## diamond cubic Si (Fd-3m), C on Si's site next to interstitial Cl, charge -1, Cs but nearly C3v symmetry
PBEsol at r2SCAN's lattice results
⟨d(C–Si)⟩ (defect C, 3 neighbors, 64-site cell, 1 k-point): 1.910 Å
bond length r(Cl–Si) at the defect centre (64-site cell, one-point Brillouin-zone sampling): 2.078 Å